First-principles data

PBE0-D3(BJ) on r2SCAN+rVV10 geometries gives the reaction Si-O + NH3 → Si-NH2 + H-O of one molecule with one Si-O bond in low-k organosilicate glass (SiCOH) with a 2:3 CH3:Si ratio (Si27C18O45H54 supercell) (lowest of all such bonds tested) (remark: the same calculation in r2SCAN+rVV10 missed its lab check on reaction energies; the glass is a bond-switching model) a reaction energy (from the free gas and the empty glass, negative if favourable) of 0.05 eV. RPBE//rev-vdW-DF2 gives the loss of one O atom from adsorbed MoO2F2 to the Mo(321) surface, leaving MoOF2* and O* (remark: this method puts whole depositions too far uphill) a reaction energy (each species adsorbed separately) of -0.40 eV.